Formula & Space group & Theory & Average volume per atom [Å^3/atom] \\
\hline
zirconium tin tungsten nitride ZrSnW3N6 & P-3 & r²SCAN+rVV10 & 12.9 \\